DFT results

Ag4TiTe3S (Cm, monoclinic) by PET-OMat-S (machine-learned potential) -> bulk modulus 35 GPa
Cd6TeSe5 (Cm, monoclinic) by HSE06 -> highest zone-centre vibration of the computed cell 189.9 cm⁻¹, energy of mixing from CdSe and CdTe in the R3m structure 9.460 meV/atom
Cu2Ag2Al (I4/mmm, tetragonal) by LDA+SOC (remark: doubtful: it includes the strain energy of another functional's geometry) -> formation energy -0.06 eV/atom
Cs2ScGaTe4 (C2, monoclinic) by PBEsol -> theoretical band gap 1.79 eV